Calculated properties

According to HSE06, tetragonal Ba3PdO4 (I4/mmm) (remark: doubtful) has a me* of 1.01 m_0.

At the r2SCAN+D3(BJ)-ATM level, triclinic Na3InI2Cl4 (P-1) shows a me* of 0.71 m_0.

According to PBEsol, Mg2PbGePAs3 (P1) has a me* of 0.05 m_0.

At the GAM level, monoclinic Ba2Ca2SiGeTe8 (Pm) shows a me* of 0.52 m_0.

According to r2SCAN, cubic PbSi7C8 (F-43m) has a me* of 0.45 m_0.

At the PBEsol level, tetragonal AlPS4 (I-4) shows a me* of 0.73 m_0.

At the r2SCAN+D3(BJ)-ATM level, tetragonal MgAg2GeSe4 (I-4) shows a me* of 0.14 m_0.

According to PBEsol, tetragonal ordered AlP0.4As0.6 (I-4m2) (remark: doubtful) has a me* of 0.32 m_0.

At the r2SCAN level, tetragonal BeZnSn2As4 (I-4) shows a me* of 0.07 m_0.

At the LDA level, rhombohedral ScTl2InCl6 (R3) shows a me* of 1.26 m_0.

According to HLE17, rhombohedral Sr3GeN3 (R-3) has a me* of 0.79 m_0.

At the HISS level, SrZnO2 (P3121) shows a me* of 0.40 m_0.

At the r2SCAN level, Sc2InAlN4 (R3m) shows a me* of 0.48 m_0.

According to r2SCAN, orthorhombic Rb2PdS2 (Immm) has a me* of 0.83 m_0.

At the LDA level, Na3NbSe4 (I-43m) shows a me* of 0.80 m_0.

According to HSE06, orthorhombic ZnNiO2 (Pmmm) has a me* of 0.26 m_0.

At the PBEsol level, LiBaSeH (P4/nmm) shows a me* of 0.39 m_0.

According to r2SCAN, tetragonal Cs2Mg2PBi (P4mm) (remark: doubtful: two programs disagree under PBEsol) has a me* of 0.38 m_0.

According to OFR2, monoclinic NaIn2GaCl4 (P2/m) has a me* of 0.31 m_0.

According to PBEsol, monoclinic Rb2SrSnPbSe4 (Cm) has a me* of 0.31 m_0.

According to r2SCAN, tetragonal Sr2Ag2MgO2Se2 (I4/mmm) has a me* of 0.23 m_0.

According to r2SCAN+rVV10, rhombohedral Cs2Sn2O3 (R-3m) has a me* of 0.30 m_0.

At the HISS+SOC level, In5NP3As (Imm2) shows a me* of 0.08 m_0.

According to HISS+SOC, Ca6SnSe2S6 (Fm-3m) has a me* of 0.38 m_0.